Calculated properties

Crystal  Functional  Remark  Thermochemical threshold energy at 0 K [eV]
gas-phase dissociative ionization e⁻ + GeF4(OMe2) → GeF4 + Me2O⁺ + 2 e⁻  B2GP-PLYP-D3(BJ)//ωB97X-D3(BJ)  not checked against measurements  10.29
gas-phase dissociative electron attachment e⁻ + SiEtF3 → SiEtF2 + F⁻  CCSD(T)//ωB97X-D3(BJ)  not checked against measurements  3.75
dissociative attachment of a free electron to IrHF (gas phase, products IrF⁻ and H)  ωB97M-V//ωB97X-D3(BJ)  not checked against measurements; a ground state's spin is unsure  1.24
gas-phase dissociative electron attachment e⁻ + GeCpMe3 → GeCpMe2⁻ (rearranged) + CH3  ωB97M-V//ωB97X-D3(BJ)  not checked against measurements  1.64
the gas-phase dissociative electron attachment e⁻ + RuF(CO)3 → Ru(CO)3⁻ + F  ωB97M-V//ωB97X-D3(BJ)  not checked against measurements; unsure, as CCSD(T) disagrees  2.79
the gas-phase dissociative electron attachment e⁻ + GaEtCl2 → GaEtCl⁻ + Cl  PBE0-D3(BJ)//ωB97X-D3(BJ)  not checked against measurements  2.55
electron-induced heterolytic cleavage SiH2FBr → SiH2Br⁺ + F⁻ in the gas phase  r²SCAN-D4//ωB97X-D3(BJ)  not checked against measurements  11.01
electron-attachment-induced SiH3 loss from gas-phase Sn(SiH3)3 giving Sn(SiH3)2⁻  PBE0-D3(BJ)//ωB97X-D3(BJ)  not checked against measurements  0.05
the gas-phase ion-pair formation e⁻ + LuOF → LuF⁺ + O⁻ + e⁻  r²SCAN-D4//ωB97X-D3(BJ)  not checked against measurements  11.06
Ta–Br bond scission on electron attachment to gas-phase TaBr giving Ta⁻ and neutral Br  r²SCAN-D4//ωB97X-D3(BJ)  not checked against measurements; includes a large, rough spin-orbit shift; a ground state's spin is unsure; an atom's spin-orbit lowering may be too small  3.54
gas-phase dissociative electron attachment e⁻ + V(O)Me3 → VMe3 + O⁻  r²SCAN-D4//ωB97X-D3(BJ)  not checked against measurements  5.64
gas-phase electron-impact dissociative ionization RuI(CO)4 + e⁻ → I⁺ + Ru(CO)4 + 2e⁻  r²SCAN-D4//ωB97X-D3(BJ)  not checked against measurements; includes a large, rough spin-orbit shift  12.36
gas-phase dissociative electron attachment e⁻ + HfCpCl2 → HfCpCl + Cl⁻  CCSD(T)//ωB97X-D3(BJ)  not checked against measurements; a ground state's spin is unsure  1.69
the gas-phase dissociative ionization e⁻ + WCl4(NH2) → WCl4⁺ + NH2 + 2 e⁻  B2GP-PLYP-D3(BJ)//ωB97X-D3(BJ)  not checked against measurements  11.21
electron-induced heterolytic cleavage OsF4 → OsF3⁺ + F⁻ in the gas phase  r²SCAN-D4//ωB97X-D3(BJ)  not checked against measurements; a ground state's spin is unsure  10.69
RuI2 + I⁻ channel of DEA to gaseous RuI3  CCSD(T)//ωB97X-D3(BJ)  not checked against measurements  -1.31
gas-phase EI fragmentation MoOI2 + e⁻ → [MoI2]⁺ + O + 2e⁻  PBE0-D3(BJ)//ωB97X-D3(BJ)  not checked against measurements  14.48
gas-phase dissociative ionization e⁻ + Se(SiMe3)2 → Se(SiMe3) + SiMe3⁺ + 2 e⁻  B2GP-PLYP-D3(BJ)//ωB97X-D3(BJ)  not checked against measurements  9.74
the gas-phase dissociative ionization e⁻ + GeH3Br → GeH2Br⁺ + H + 2 e⁻  B2GP-PLYP-D3(BJ)//ωB97X-D3(BJ)  not checked against measurements  11.23
the gas-phase dissociative electron attachment e⁻ + NbF5(OH2) → NbF4(OH2) + F⁻  B2GP-PLYP-D3(BJ)//ωB97X-D3(BJ)  not checked against measurements  2.04
gas-phase dissociative ionization e⁻ + GeH3(OSiMe3) → GeH3 + OSiMe3⁺ (rearranged) + 2 e⁻  B2GP-PLYP-D3(BJ)//ωB97X-D3(BJ)  not checked against measurements  10.44
gas-phase electron-impact dissociative ionization RhO(OH)2 + e⁻ → O⁺ + Rh(OH)2 + 2e⁻  r²SCAN-D4//ωB97X-D3(BJ)  not checked against measurements  18.24
Cu(O2CH)⁺ + O2CH⁻ channel in the electron-impact ion-pair dissociation of gas-phase Cu(O2CH)2  ωB97M-V//ωB97X-D3(BJ)  not checked against measurements  9.03
the gas-phase dissociative electron attachment e⁻ + CH3F → CH2F⁻ + H  PBE0-D3(BJ)//ωB97X-D3(BJ)  not checked against measurements  4.11